{"formula": "AlGa4Ba2Ge3", "sg": "No. 115", "xc": "DFT (r2SCAN)", "volume [A^3/atom]": 23}
{"formula": "Al3Mn4Ta2C3", "sg": "No. 15", "xc": "DFT (r2SCAN)", "volume [A^3/atom]": 12}
{"formula": "AgZn3", "sg": "Pmm2", "xc": "DFT (r2SCAN)", "volume [A^3/atom]": 15}
{"formula": "SnAg2LaSe4", "sg": "No. 10", "xc": "r2SCAN+rVV10", "volume [A^3/atom]": 24}
{"formula": "YScCu2", "sg": "Amm2", "xc": "DFT (r2SCAN)", "volume [A^3/atom]": 20}
{"formula": "CaSc3Zn4", "sg": "P4/mmm", "xc": "DFT (r2SCAN)", "volume [A^3/atom]": 20}
{"formula": "NiSc2As2", "sg": "No. 194", "xc": "DFT (r2SCAN)", "volume [A^3/atom]": 18}
{"formula": "MnCuTlCl5", "sg": "No. 15", "xc": "r2SCAN+U+rVV10", "volume [A^3/atom]": 25}
{"formula": "GaIrRuFe", "sg": "No. 216", "xc": "DFT (r2SCAN)", "volume [A^3/atom]": 13}
{"formula": "PbTcP2O8", "sg": "No. 12", "xc": "DFT (r2SCAN)", "volume [A^3/atom]": 13}
{"formula": "Ni2BaGe2", "sg": "No. 63", "xc": "DFT (r2SCAN)", "volume [A^3/atom]": 21}
{"formula": "AlPt15Mg4", "sg": "No. 123", "xc": "DFT (r2SCAN)", "volume [A^3/atom]": 15}